DFT results

1. Si, F at an interstitial site complexed with substitutional C (Fᵢ–C_Si), charge 0, spin 1/2, about Cs symmetry, nucleus: Si with 1 F at 1.83 Å, 1 C at 1.95 Å and 2 Si at 2.38 to 2.39 Å, with the most spin: HSE06 (remark: this charge is never the stable one; probably depends on the cell's size; the isotropic part lacks core polarization) isotropic part of the ²⁹Si hyperfine tensor -133 MHz, axial component b of the ²⁹Si hyperfine tensor (A∥ = a + 2b) -18.4 MHz